First-principles data

According to r²SCAN, polar o-HfO$_{2}$ with 6.25% of the cations replaced by Na and 4.69% of the O sites left vacant as compensation (unstressed, one Hf$_{30}$Na$_{2}$O$_{61}$ special quasi-random structure, single-domain, long axis labelled 1, positive 3 along the polarization relative to the fluorite parent phase) (remark: not checked against measurements) has a piezoelectric coefficient e$_{31}$ of 0.60 C m⁻², a piezoelectric coefficient e$_{32}$ of -1.09 C m⁻², a piezoelectric coefficient e$_{15}$ of 0.28 C m⁻² and a piezoelectric coefficient e$_{24}$ of 0.84 C m⁻². According to HSE, substitutional silicon (Si_Al) with additional hydrogen near the a-Al$_{2}$O$_{3}$/a-InGaZnO$_{4}$ heterointerface (d$_{int}$ = 0.9 Å (in a-Al$_{2}$O$_{3}$, from interface #1)) (remark: one site in one model; the passivant doesn't stay bonded at the defect; not checked against measurements) has a binding energy (positive if bound) relative to interstitial H 5.2 Å into the amorphous Al$_{2}$O$_{3}$, Fermi level at the VBM of amorphous InGaZnO$_{4}$ of 0.38 eV and a H dissociation energy to interstitial H 5.2 Å into a-Al$_{2}$O$_{3}$, E$_{F}$ at the CBM of a-InGaZnO$_{4}$ of 0.38 eV. According to r²SCAN, a Ga atom (bonded to 5 O; 3.86 Å from the defect) at interstitial H (charge -1; as H on metal; nearest metals Ga at 1.6 Å, Zn at 2.5 Å, Zn at 3.0 Å, Zn at 3.1 Å and Zn at 3.2 Å) in non-crystalline Ga-Zn oxide of metal composition Ga:Zn = 2:1 (remark: not checked against measurements; a learned potential made the glass; usually not the lowest form at this charge; without the cell's charged background, about 0.2 eV higher per unit of positive charge; with the core hole its sign may differ) has an initial-state Ga 1s core-level shift (CLS) from the mean Ga binding energy in the defect-free film of 0.11 eV and a Ga 1s binding energy shift in the initial-state approximation, relative to the same atom without the defect of -0.35 eV. At the PBEsol on HSE06 geometries level, a substitutional hafnium impurity at the aluminum site adjacent to a vacant oxygen site in α-aluminium oxide (R-3c) (charge -2, spin 1/2, about C1 symmetry, nucleus: Al with 3 O at 1.92 to 2.08 Å, 2.63 Å from the atom with the most spin) shows a ²⁷Al nuclear quadrupole coupling constant (NQCC) of -11.7 MHz and a local spin population from Voronoi analysis of 0.162 electrons. According to r²SCAN-D4//ωB97X-D3(BJ), the reaction of NbH$_{2}$F$_{3}$ with H$_{2}$ to form NbH$_{3}$F$_{2}$ and HF in the gas phase (remark: the same calculation in ωB97M-V missed its lab check on transition metals' reaction enthalpies) has a ΔH$_{rxn}$ at 298 K of 138.5 kJ/mol. At the r²SCAN level, a Zn atom (bonded to 4 O; 3.67 Å from the defect) at an O vacancy holding one H (charge -1; as H on metal; the missing O was bonded to 1 Ga and 3 Zn; nearest metals Ga at 1.7 Å, Zn at 1.9 Å, Zn at 2.1 Å, Zn at 2.3 Å and Ga at 3.5 Å) in non-crystalline Ga-Zn oxide of metal composition Ga:Zn = 1:2 (remark: such values missed their lab check; a learned potential made the glass; metals trap two of the electrons, and in HSE06 such forms are almost never as stable as charge +1) shows a ⁶⁷Zn quadrupolar coupling constant C_Q of -6.6 MHz and a quadrupolar asymmetry parameter η$_{Q}$ of 0.75. At the PW6B95-D3(BJ)//ωB97X-D3(BJ) level, the gas-phase oxidative addition Pt(CH3)2(CO) + SiH2Cl2 → PtH(SiHCl2)(CH3)2(CO) (remark: the same calculation in ωB97M-V missed its lab check on transition metals' reaction enthalpies; the bond is only partly broken in the product) shows a ΔH$_{rxn}$ at 298 K of -80.3 kJ/mol. According to r²SCAN+rVV10//rev-vdW-DF2, the surface reaction SiH$_{3}$Cl_ad → SiH$_{2}$Cl_ad + H_ad on Si-terminated MoSi$_{2}$(112) (tetragonal phase) in the presence of 8.1 coadsorbed Cl per nm² (surface cell area 1.24 nm²) (remark: the same calculation in rev-vdW-DF2 missed its lab check on clean surfaces' barriers; the layer has a lower arrangement that the search missed; the surface itself rearranges; the layer rearranges into a higher form than its reference, and a lower one may exist; may include a further rebuilding of the surface) has a TS energy vs. gas-phase reactant of 1.45 eV and a ΔΔE_TS (covered − clean, each vs. gas phase) of 1.44 eV. At the HSE06-D3(BJ)//r²SCAN+rVV10 with a ωB97M-V cluster correction level, the etch step (*Si)SiH3 → *SiH + SiH2(g) (SiH2 leaving; once the site has reacted with 2 H2) on H/Si$_{0.5}$Ge$_{0.5}$(100)-(2×1) at a coverage of one H on each dimer atom (the Si whose bonds of 1.48 Å and 2.35 Å are severed, initially bonded to H (1.48, 1.49, 1.49 Å) and Si (2.35 Å), simulation cell of 1.22 nm²) (remark: r2SCAN+rVV10 missed its lab check on desorption; may include the relief of strain in an etched pit; one random arrangement of the alloy) shows an energy change on reaction to the separated products of 2.59 eV. According to HSE06 on r²SCAN geometries, an O atom (bonded to 3 In and 1 Ga; 3.50 Å from the defect) at an O vacancy with one H 4.1 Å away (charge -1; as H on metal; the missing O was bonded to 1 In and 2 Ga; the metals nearest to the vacant site are In at 1.6 Å, In at 1.6 Å, In at 2.9 Å, In at 3.2 Å and Ga at 3.5 Å) in non-crystalline In-Ga oxide of metal composition In:Ga = 2:1 (remark: such values missed their lab check; a learned potential made the glass; metals trap two of the electrons, and in HSE06 such forms are almost never as stable as charge +1) has an electric quadrupole coupling constant C_Q of the O-17 nucleus of -4.56 MHz. At the r²SCAN+rVV10 level, the removal of one surface atom as HfF4(g) on initially clean HfN(100) after adsorption of 9.8 F atoms per nm² (0.81 nm² surface cell) (remark: not checked against measurements; a rebuilt layer, which a real surface needn't reach; an upper bound; r2SCAN+rVV10's magnetism here may be an artefact) shows a lowest-energy removal cost among the sites examined, any ligands taken off the surface of 4.46 eV. At the RPBE//rev-vdW-DF2 level, the reaction SiH3Cl* → SiH2Cl* + H* on Si-terminated IrSi(011) (axes b < a < c) precovered with 7.6 Si per nm² (1.57 nm² cell) (remark: the reactant is unbound in this method, so this means little) shows an activation energy from the adsorbed reactant of 0.30 eV. According to HSE, zinc at a substitutional site in cubic diamond (carbon) (μ$_{tot}$(q = 0) = 2 μB, μ$_{tot}$(q = -1) = 1 μB) (remark: the spin is unsure; such values missed their lab check) has a PL band width W(0 K) for hole capture by the -1 state of 0.24 eV. According to LAK with a full core hole on r²SCAN geometries, an O atom (neighbours Ga at 1.79 Å (which has 4 O), Ga at 1.85 Å (5 O), Zn at 1.98 Å (4 O)) in low-density amorphous structure of InGaZnO$_{4}$ at 5.53 grams per cubic centimetre (pristine, quenched model 8, 1 eV broadening, energies calibrated against the measured ZnO peak) (remark: not checked against measurements; a learned potential made the glass) has a X-ray absorption cross-section σ at O K-edge peak 1 of 4 of 1.01 Mb, a σ$_{abs}$ at O K-edge peak 2 of 4 of 1.00 Mb, a peak absorption cross section σ$_{peak}$ at the oxygen K edge (3rd peak out of 4) of 0.99 Mb and a σ$_{peak}$ (O K-edge, peak 4 of 4) of 0.44 Mb. At the PBEsol ΔSCF on r²SCAN+rVV10 geometries level, a Si atom (in a molecule with no bond to the surface; bonded to 3 Cl and Si; one of 2 alike) of intact adsorbed Si2Cl6 on bare Ir(111) (coverage 0.98 per nm²) (remark: its lab check passed, but had no case like this; at best metastable, as a reacted form is lower; a charge-transfer final state, so the main line may lie higher) shows a BE(Si 2p3/2) relative to the Fermi edge with single-line experimental calibration of 102.41 eV. At the r²SCAN ΔSCF level, an In atom (neighbours O at 2.11, 2.19, 2.24, 2.39 and 2.45 Å; H at 1.77 Å; nearest metal In at 3.30 Å; 1.77 Å from the defect) at an O vacancy holding two H (charge 0; as two H on metals; the missing O was bonded to 2 In and 1 Zn; nearest metals Zn at 1.9 Å, In at 2.2 Å, In at 2.4 Å, Zn at 3.2 Å and In at 3.4 Å) in non-crystalline In-Zn oxide of metal composition In:Zn = 5:1 (remark: not checked against measurements; a learned potential made the glass; the structure isn't a minimum in HSE06) shows an In 3d XPS binding energy shift vs. the mean over In atoms in the defect-free film of -0.05 eV. At the r²SCAN level, Ti substituting Si at the Σ3 (112)[1-10] symmetric tilt GB in Fm3̄m fluorite CoSi$_{2}$ (solute swapped for a Si atom 1.3 Å from the plane of the boundary, one per 1.04 nm² of boundary area) (remark: not checked against measurements) shows an energy change on moving the solute from a substitutional site in bulk CoSi$_{2}$ to the segregation site of -0.70 eV. At the r²SCAN molecular dynamics level, the recoil ejection of N from the surface of initially clean Mo(110) with 3.6 N atoms added per nm² (outward normal impulse on an outermost nitrogen atom bound to the surface via 3 molybdenum neighbors, recoil energy 7.295 eV, one trajectory in a 0.84 nm² simulation cell at 0 K) shows a force on N at 5.59 fs (positive back toward the surface) of 5.52 eV/Å, a force on N at 12.78 fs (positive back toward the surface) of 4.72 eV/Å, a force on N at 24.02 fs (positive back toward the surface) of 1.70 eV/Å, a force on N at 40.22 fs (positive back toward the surface) of 0.61 eV/Å and a force on N at 59.87 fs (positive back toward the surface) of 0.16 eV/Å. According to r²SCAN+rVV10, a surface N atom (bonded to 3 Ga, and to Si of the adsorbate; 0.2 Å above the adsorbate-free surface's top heavy atom) beside reacted SiCl4 (split into Cl3Si (on Ga and N) and Cl (on Ga)) on bare GaN(10-10) (coverage 1.01 per nm²) (remark: other products may be lower) has a minimum bond distance r$_{min}$(N–Ga) of 2.03 angstrom, a maximum N–Ga bond length of 2.04 angstrom and a surface–adsorbate N–Si bond length of 1.72 angstrom. According to rev-vdW-DF2//r²SCAN+rVV10, the ligand transfer F* + AlCl(CH3)2 → CH3* + AlFCl(CH3), which hands CH3 to the added Al atom (originally bonded to 5 F; already with 1 CH3 in place of as many F) on α-AlF3(01-12) with one added AlF3 unit (1.92 nm² cell) (remark: not checked against measurements) has an adsorption energy of the reactant in the initial state, negative when bound of -1.93 eV, a ΔE$_{rxn}$ (separated reactants → separated products) of 0.28 eV, an energy of the adsorbed product state with respect to the separated reactants of -2.34 eV and an energy of the desorbed gaseous product relative to its adsorbed state of 2.62 eV. According to r²SCAN+rVV10, a SnSSe-on-HfSe$_{2}$ heterobilayer at a fractional upper-layer shift of 5/6 of the long unit-cell diagonal from the AbC CbA registry, SnSSe ordered Se-Sn-S bottom to top (upper-case anion and lower-case cation sites, lettered from below, strained to a common lattice, AbC AcB located at 1/3) (remark: not checked against measurements) has an E$_{tot}$ − E$_{tot}$(AbC AcB stacking) of 49.22 meV per unit cell, a van der Waals gap (distance between facing atomic planes) of 3.531 angstrom and an electrostatic potential difference (vacuum above minus vacuum below) of -274.9 mV. According to HSE06 ΔSCF on r²SCAN geometries, an O atom (neighbours In at 2.04 Å (which has 5 O), In at 2.06 Å (6 O), In at 2.07 Å (5 O); 2.57 Å from the defect) at an O vacancy holding one H (charge +1; as H on metal; the missing O was bonded to 4 In; nearest metals In at 2.1 Å, In at 2.1 Å, In at 2.4 Å, In at 2.5 Å and In at 3.5 Å) in amorphous In2O3 (remark: not checked against measurements; a learned potential made the glass; without the cell's charged background, about 0.2 eV higher per unit of positive charge) has an O 1s XPS binding energy shift vs. the mean over O atoms in the defect-free film of 0.03 eV. At the r²SCAN level, molybdenum at an interstitial site in Al$_{7}$BN$_{8}$ (Cm) (chemically ordered alloy) shows a net atomic charge of Mo from Bader analysis, defect charge state -2 of 0.97 e and a net atomic charge of Mo from Bader analysis, defect charge state -3 of 0.78 e. At the r²SCAN level, a substitutional arsenic impurity at the oxygen site in tetragonal lead titanium oxide (P4mm) (substitutional site 1b, coordination number 1 with Ti ligands, mean bond length at the site 1.76 Å) shows an As–O nearest-neighbour bond length for charge +7 of 1.79 angstrom and an off-center displacement of As (charge state +7) of 2.42 angstrom.